crystal, symmetry, method, remark, DOS near EF (about ±0.4 eV) [states/eV per atom]
PdPt9Ti2, P4/mmm, LDA, -, 0.780
Y4SbBi3, P2/c, HSE06, doubtful, 0.091